Simulation summary

methylated amorphous SiO2 as a model for SiOCH, with 2.8 Si–CH3 nm⁻² and 1.4 OH nm⁻², reaction O-H* + SiH3(NSi2H6) → O-SiH3* + disilazane, surface cell area 1.45 nm², p = 10 Pa; transition-state theory on rev-vdW-DF2//r2SCAN+rVV10 (remark: this method missed its lab check on sticking probabilities; one patch of a glass that a learned potential made; the slab may have a lower form); Arrhenius activation energy of the reaction from the adsorbed state (250 °C) 0.84 eV; log10 of the rate constant of the reaction from the adsorbed state in s⁻¹ (250 °C) 3.1; log10 of the reverse rate constant in s⁻¹ (250 °C) -0.4; log10 of the reaction probability per collision (250 °C) -9.5
diamond cubic Si (Fd-3m), interstitial As, charge 0, spin 1/2, about Cs symmetry, nucleus: Si with 4 Si at 2.31 to 2.36 Å, 3.77 Å from the atom with the most spin, mean of 2 alike; PBEsol on HSE06 geometries; net spin on the atom (in its Voronoi cell) 0.017 electrons
RbAg5Se3 (P4/nbm), r2SCAN structure; r2SCAN (remark: its Fermi surface is small, so slight doping could change this greatly); ballistic conductance per area (across the (001) plane) 0.0113 ×10¹⁵ S/m²; ballistic conductance per area (across the (100) plane) 0.0186 ×10¹⁵ S/m²; ballistic conductance per area (across the (110) plane) 0.0182 ×10¹⁵ S/m²; ballistic conductance per area (across the (101) plane) 0.0175 ×10¹⁵ S/m²; ballistic conductance per area (across the (111) plane) 0.0176 ×10¹⁵ S/m²
β-Si3N4(0001) with 6.0 NH2 and 6.0 NH per nm², band of the symmetric C-H stretch of CH3 bonded to Si (3 modes per cell) at the reacting site after the step N-H* + SiMe3Cl → N-SiMe3* + HCl, 1.5 nm² cell; PBEsol (remark: not checked against measurements; the product may have lower forms); infrared intensity (per cell, field normal to the surface) 3.8 km/mol
reaction H2O2 + [B(OH)3(OOH)]⁻ → H2O + [B(OH)2(OOH)2]⁻ in aqueous solution, un-ionized molecules at 1 M in pure water, without explicit solvation; ωB97M-V/SMD//B3LYP-D4 (remark: checked against only a few measurements); Gibbs energy of reaction at 25 °C -10.0 kJ/mol; electronic energy of reaction -20.3 kJ/mol
InGaZnO4 (amorphous, quench rate = 3 K/ps), Ga atom (bonded to 4 O; 3.76 Å from the defect) at an O vacancy (charge 0; the missing O was bonded to 2 In, 1 Ga and 1 Zn; nearest metals Zn at 1.5 Å, In at 1.9 Å, Ga at 2.1 Å, In at 3.0 Å and Ga at 3.6 Å); HSE06 on r2SCAN geometries (remark: such values missed their lab check; a learned potential made the glass; includes a lasting rearrangement of the glass; the sign means little, as η is near 1); quadrupole coupling C_Q of ⁷¹Ga -12.4 MHz
Hf0.5Zr0.5O2 in the tetragonal P42/nmc structure with La replacing 6.25% of the cations, charge-balanced by vacancies on 1.56% of the O sites, film constrained in plane to the (001) net of the polar phase, biaxially strained by -2%, own lowest-energy orientation, alloy modeled by one Hf15Zr15La2O63 SQS; r2SCAN (remark: the same calculation in r2SCAN+rVV10 missed its lab check); mean static permittivity (at fixed strain) 59.6; static permittivity normal to the film (at fixed strain, with its fourfold axis in the film's plane) 67.2; lowest principal static permittivity (at fixed strain) 21.1; middle principal static permittivity (at fixed strain) 65.4; highest principal static permittivity (at fixed strain) 92.2
C_S substitution with a neighbouring V_S on the far side of free-standing 1L 2H-MoS2; HSE06 (remark: such values missed their lab check); transition level above valence band (+1/0) -0.12 eV; transition level below conduction band (+1/0) 2.34 eV; transition level relative to the vacuum level (+1/0) -6.50 eV; transition level above valence band (0/-1) 1.77 eV; transition level below conduction band (0/-1) 0.45 eV; transition level relative to the vacuum level (0/-1) -4.61 eV